rock-salt BiSe by DFT (PBEsol) → density of states within about 0.2 eV of the Fermi energy 0.713 states/eV per atom, Fermi-surface average of vF 9.902 10⁵ m/s
ordered InP0.875As0.125 [R3, no. 146], -3.6% uniaxial strain along [0001], other dimensions held by GFN1-xTB (tight binding) → ΔE vs. the undeformed cell 11.66 meV per atom, uniaxial tensile stress (negative in compression) -4.355 GPa
RuNiGe2 [Pmn21, no. 31], at 15 GPa by DFT (PBEsol) → mean atomic volume 13.0 Å³/atom
InVC2 [P3m1, no. 156], -2% uniaxial strain along [0001] by DFT (PBE) → ΔE vs. the undeformed cell 2.927 meV per atom, uniaxial tensile stress (negative in compression) -3.408 GPa